aluminium nitride, Al_i, total magnetization (μB): 1 for q = +2, 0 for q = +1 by HISS (remark: one charge is never the lowest (negative U); such values missed their lab check) -> photon energy of vertical emission on electron capture at charge +2, if radiative 1.20 eV, Franck-Condon photoionization energy for electron release from charge +1 3.97 eV, vertical photoluminescence energy for hole capture at charge +1 2.64 eV, vertical photoionisation energy for hole release from charge state +2 5.42 eV
Si adatom on Ni/Si-terminated δ-Ni2Si(101), non-reconstructed surface, lowest-γ termination by r2SCAN + transition-state theory with r2SCAN vibrations (remark: this method missed its lab check on pure metals' adatoms; a lower path may exist) -> log10 D of the defect itself, not weighted by its concentration, in cm²/s at 300 °C across [010] -13.1, log10 [δ_sD_s (cm³/s)] across [010], 100 °C, stoichiometric compound -31.9, log10 [δ_sD_s (cm³/s)] across [010], 300 °C, stoichiometric compound -23.9, log10 [δ_sD_s (cm³/s)] across [010], 400 °C, stoichiometric compound -21.7
amorphous Al2O3 bearing 7.2 OH groups per square nanometer, C atom (bonded to 3 H and Hf) of intact adsorbed Hf(MeCp)2Me(OMe), areal coverage of 0.45 per square nanometer by HSE06 ΔSCF on r2SCAN+rVV10 geometries (remark: its lab check passed, but had no case like this; one small patch, and a learned potential made the glass; the surface is metastable, as it has a lower form; a bond of the surface opens) -> C 1s binding energy (referenced to the vacuum level of the adsorbate-free surface, calibrated to one measured line) 287.75 eV
platinum dialuminide in Fm-3m, #225, freestanding 0.82-nm-diameter nanowire oriented along the [100] direction, wire stoichiometry Al12Pt6, 18 atoms in the 1D unit cell, temperature 300 K, axial current flow by DFT (r2SCAN) (remark: not checked against measurements) -> ballistic conductance G_b 3.91 G₀, ballistic electrical conductance divided by cross-section area 0.581 ×10¹⁵ S/m², (G_bal/A)/(G_bal/A)_bulk 0.630, ratio of electrical conductivity to that of the bulk for a common constant relaxation time 0.379
gaseous Sn(NEtMe)3, name: tris(ethylmethylamido)tin by binary-encounter-Bethe (BEB) theory on G0W0 levels//ωB97X-D3(BJ) (remark: not checked against measurements) -> Maxwellian electron-impact ionization rate coefficient at T_e = 2 eV 1.9e-15 m³/s, Maxwellian electron-impact ionization rate coefficient at T_e = 3 eV 1.1e-14 m³/s, Maxwellian electron-impact ionization rate coefficient at T_e = 5 eV 6.3e-14 m³/s, Maxwellian electron-impact ionization rate coefficient at T_e = 10 eV 3e-13 m³/s
ferroelectric orthorhombic hafnium dioxide, C_O–C_O complex, charge +4, at a 4-fold site of O, C1 symmetry, local vibrational mode: the 2nd highest of 4 by DFT (r2SCAN) (remark: its lab check passed, but had no case like this) -> ¹²C→¹³C isotope shift of the harmonic frequency with both defect C atoms substituted -32.3 cm-1
reaction CoCp(CO)2* → Co(CO)2* + (Cp)* on Si-terminated CoSi2(111) precovered with 2.0 (Cp) per nm², supercell area of 1.49 nm² by harmonic transition-state theory on RPBE//rev-vdW-DF2 (remark: the layer rearranges into a higher form than its reference, and a lower one may exist; the search may have missed a lower arrangement of the layer; any barrier to entering the layer is left out; DFT didn't follow the whole path; may be too fast, as any rise to the separated fragments isn't counted) -> log₁₀ of the reaction probability per gas-surface collision at 300 °C, without blocking by the layer -19.0
interstitial H near the interface of Al2O3 on As-terminated GaAs(001), 3.5 Å into the amorphous Al2O3 from interface 2, the lower As-terminated (001) face of GaAs against Al2O3, bonded to 1 O at charge +1, bonded to 1 Al at charge -1 by TASK (remark: one site in one model; one charge is only metastable; its depth differs with its charge; the same calculation in HSE06 missed its lab check) -> thermodynamic charge transition level ε(+1/-1) referenced to the GaAs valence band maximum -0.19 eV
K substituting for Hf in amorphous Hf41Si11N48, mean across local environments, one per site by DFT (r2SCAN) (remark: not checked against measurements; a learned potential made the glass; only 2 sites gave a value; sites were chosen for an easy hop of the host's atom) -> migration energy for exchange with a neighbouring Hf vacancy 0.13 eV
a bilayer of PtSSe (S-Pt-Se from the bottom) on PtSe2 in AbC CbA stacking, sites lettered from the bottom, anions in capitals, strained to a common lattice by optB86b-vdW (remark: not checked against measurements; sensitive to the choice of valence shells) -> energy difference relative to the AbC AcB stacking configuration 123.19 meV per unit cell, distance from the top atomic plane of the lower layer to the bottom atomic plane of the upper layer 3.663 Å
V_C near the interface of SiO2 on the polar faces of 4H-SiC, model 3, interface 1: SiO2 on Si-face 4H-SiC(0001), depth in SiC: 1.2 Å, nearest neighbors of site: 4 Si by HISS (remark: one site in one model; the defect moves or rebonds away from this site; the same calculation in HSE06 missed its lab check) -> +2/0 CTL referenced to the 4H-SiC VBM 1.72 eV
amorphous ternary oxide containing indium and gallium in a mole ratio of 1 to 1, In atom (bonded to 5 O; 2.80 Å from the defect) at interstitial H (charge +1; as a hydroxyl; nearest metals Ga at 2.4 Å, Ga at 2.4 Å, In at 2.8 Å, In at 2.9 Å and Ga at 3.0 Å) by DFT (r2SCAN) (remark: not checked against measurements; a learned potential made the glass; includes a lasting rearrangement of the glass; without the cell's charged background, about 0.2 eV higher per unit of positive charge; with the core hole its sign may differ) -> initial-state chemical shift of the In 1s binding energy from its mean in the defect-free film 0.16 eV, initial-state chemical shift of the In 1s XPS binding energy from the same atom's defect-free value 0.31 eV